Computed values

## Zr5Ni4P4 (I4/m, tetragonal)
linear response in r2SCAN results
electron-phonon coupling strength: 0.34